Computed values

Calculations on interstitial B in HfO2 (space group Pca21) with DD-RSH-CAM (remark: a lower state may be missing; this method missed its lab check) yield a transition level above valence band (+3/+1) of 4.98 eV, a transition level below conduction band (+3/+1) of 2.12 eV, a transition level above valence band (+1/-1) of 5.05 eV and a transition level below conduction band (+1/-1) of 2.06 eV.
Calculations on a Fe$_{\mathrm{i}}$ center in hexagonal MoSi$_2$ with DD-RSH-CAM (remark: an unsure finite-size correction; a lower state may be missing; may be too deep; less sure for a partly filled d or f shell; a charge may not be stable; this method missed its lab check) yield a transition level above valence band (0/-1) of 0.25 eV and a transition level below conduction band (0/-1) of 0.11 eV.
Calculations on an Al$_{\mathrm{i}}$ center in Te-I with r²SCAN+rVV10 with HSE06 band edges (remark: an unsure finite-size correction; a charge may not be stable; a lower state may be missing; spin-orbit coupling matters here, and is left out; this method missed its lab check) yield a transition level above valence band (+3/+1) of 0.25 eV and a transition level below conduction band (+3/+1) of 0.36 eV.
When Si (Fd-3m) is measured, the defect level above the valence band is 0.34 eV (for Pd, acceptor, atomic configuration uncertain, Hall effect or DLTS). Calculations on a Pd$_{\mathrm{Si}}$ center in Si (global-minimum configuration found for each charge state) with HSE (remark: the spin is unsure) yield a transition level above valence band (0/-1) of 0.90 eV, a pressure coefficient of the transition level's height above the valence band (0/-1) of 1 meV/GPa and a pressure coefficient of the transition level's depth below the conduction band (0/-1) of -18 meV/GPa.
Calculations on Ga on Ge's site in α-quartz GeO2 (space group P3121) with HSE (remark: the host's gap may be too narrow; not checked against measurements) yield a transition level above valence band (0/-1) of 1.62 eV and a transition level below conduction band (0/-1) of 4.24 eV.
With r²SCAN, we obtain for a Mg$_{\mathrm{Si}}$ center in 4H-SiC (Si(k) site, total magnetization 3 μ_B (q = +1) and 2 μ_B (q = 0)) (remark: this method missed its lab check) a transition level above valence band (+1/0) of 0.03 eV and a transition level below conduction band (+1/0) of 2.58 eV.
With DD-RSH-CAM, we obtain for a Cd$_{\mathrm{Ta}}$ center in B-Ta$_2$O$_5$ a transition level above valence band (+1/-2) of 2.18 eV, a transition level below conduction band (+1/-2) of 3.48 eV, a transition level above valence band (-2/-3) of 2.48 eV and a transition level below conduction band (-2/-3) of 3.17 eV.
With r²SCAN+rVV10 with HSE06 band edges, we obtain for a H$_{\mathrm{i}}$ center in cristobalite-like GeSe$_2$ (space group I$\bar{4}$2d) (remark: not checked against measurements) a transition level above valence band (+1/-1) of 1.45 eV and a transition level below conduction band (+1/-1) of 0.92 eV.
Calculations on an As$_{\mathrm{O}}$ center in rhombohedral BaTiO$_3$ with HSE (remark: the host's gap is unsure; not checked against measurements) yield a transition level above valence band (+3/+1) of 2.65 eV and a transition level below conduction band (+3/+1) of 1.64 eV.
With r²SCAN, we obtain for Pd on Si's site in beta-Si3N4 (space group P63/m) (net spin 1 μB at charge -3 and 0 μB at charge -4) (remark: an unsure charge correction; this method missed its lab check) a transition level above valence band (-3/-4) of 3.83 eV and a transition level below conduction band (-3/-4) of 1.16 eV.
Calculations on an Ar$_{\mathrm{i}}$ center in cubic Y$_2$O$_3$ with DD-RSH-CAM (remark: the carriers may be the host's own; a lower state may be missing; the guest may have taken a host atom's site; the host's gap may be too wide; this method missed its lab check) yield a transition level above valence band (+2/0) of 2.14 eV and a transition level below conduction band (+2/0) of 4.94 eV.
Calculations on a Zr$_{\mathrm{Mo}}$ center in rhombohedral MoS$_2$ with DD-RSH-CAM (remark: less sure for a partly filled d or f shell) yield a transition level above valence band (-1/-2) of 0.57 eV and a transition level below conduction band (-1/-2) of 0.81 eV.
With DD-r²SCAN, we obtain for a Ca$_{\mathrm{Zr}}$ center in monoclinic ZrO$_2$ (global-minimum configuration found for each charge state) (remark: a doubtful state; not checked against measurements) a transition level above valence band (0/-2) of 1.58 eV, a pressure coefficient of the transition level's height above the valence band (0/-2) of 13 meV/GPa and a pressure coefficient of the transition level's depth below the conduction band (0/-2) of -11 meV/GPa.
Calculations on a Be$_{\mathrm{Si}}$ center in quartz (SiO$_2$) (space group P3$_2$21) with r²SCAN with HSE06 band edges + a polaron self-interaction correction (remark: an unsure finite-size correction; the host's gap may be too narrow; the carriers probably lie mostly on the host's atoms) yield a transition level above valence band (-1/-2) of 4.49 eV and a transition level below conduction band (-1/-2) of 3.30 eV.
Calculations on an Os$_{\mathrm{Ga}}$ center in GaN (total spin moment of 1 μB in the +2 charge state and 0 μB in the +1 charge state) with r²SCAN (remark: this method missed its lab check) yield a transition level above valence band (+2/+1) of 0.64 eV and a transition level below conduction band (+2/+1) of 1.73 eV.
With HSE, we obtain for a Nb$_{\mathrm{Ga}}$ center in CuAu-I ordered In$_{0.5}$Ga$_{0.5}$As (total spin moment of 1 μB in the +1 charge state and 2 μB in the 0 charge state) a transition level above valence band (+1/0) of 0.39 eV and a transition level below conduction band (+1/0) of 0.24 eV.